First-principles data

## K3TlBr4 [No. 139]
r2SCAN+rVV10 results
conduction-band effective mass parallel to the ab plane: 0.36 m₀
electron effective mass along the c axis: 2.1 m₀

## MgSnF4 [No. 36]
r2SCAN results
electron effective mass along the c axis: 0.56 m₀
b-axis electron effective mass: 0.88 m₀
electron m* (∥ a): 1.0 m₀

## CuGe2P3 [No. 9]
r2SCAN results
CB effective mass m_e* at 34° from the a* direction: 0.14 m₀
b-axis electron effective mass: 0.26 m₀
effective mass m_n* for electrons 34° away from the c axis: 0.27 m₀

## C8H5CuN2O2 [No. 14]
r2SCAN+rVV10 results
b-axis electron effective mass: 0.86 m₀
effective mass m_n* for electrons 19° away from the c axis: 2.9 m₀
CB effective mass m_e* at 19° from the a* direction: 5.2 m₀

## FeCrO3 [No. 148]
r2SCAN+U results
conduction-band effective mass parallel to the ab plane: 4.1 m₀
electron effective mass along the c axis: 4.8 m₀

## AgCd2PaO6 [No. 12]
r2SCAN results
electron effective mass along the c axis: 1.9 m₀
b-axis electron effective mass: 15 m₀
effective electron mass along a*: 27 m₀

## LaMgPH2 [No. 99]
r2SCAN results
conduction-band effective mass parallel to the ab plane: 0.67 m₀
electron effective mass along the c axis: 0.52 m₀

## C17H15ClCuN2O2 [P-1]
r2SCAN+rVV10 results
electron effective mass along the c axis: 30 m₀